Simulation summary

Crystal; Space group; Functional; Result
Ta2ZnC; R3m; PET-OMat-S (machine-learned potential); "c44 86.16 GPa; Voigt-Reuss-Hill Poisson ratio ν_VRH 0.261; longitudinal wave velocity of the polycrystalline aggregate 4.765 km s⁻¹; aggregate shear-wave velocity VS 2.712 km s⁻¹; Debye temperature (elastic) 367.3 K"
monoclinic IrSnTe4; C2/m; DFT (LDA); theoretical band gap 0.00 eV